First-principles data

Crystal  Space group  Method  Result
Sr$_2$NiNbO$_6$  Fm$\bar{3}$m  r²SCAN  density 5.86 g/cm³; energy above competing phases 5 meV/atom; cohesive energy 5.85 eV/atom; states at Fermi level 0.13 per eV per atom
KTlSe$_3$  P2$_1$/c  r²SCAN  magnetic moment 0.00 μB/atom